Calculated properties

rutile SnO2, Rh atom occupying a Sn lattice site, charge +1, spin 1, about D2h symmetry, nucleus: Sn with 6 O at 2.05 to 2.14 Å, 3.72 Å from the atom with the most spin, mean of 4 alike / PBEsol on HSE06 geometries (remark: the isotropic part lacks core polarization) / isotropic ¹¹⁹Sn hyperfine coupling constant A_iso: 15.8 MHz / ¹¹⁹Sn dipolar hyperfine coupling T (A∥ = a_iso + 2T): -0.98 MHz